Formula; Symmetry; Case; Functional; Average electron effective mass [m0]
monoclinic BaPS3; P21/c; -; DFT (r2SCAN); 1.15
monoclinic AlGa2N3; Cm; (001) in-plane biaxial strain of +1.5%; DFT (PBEsol); 0.21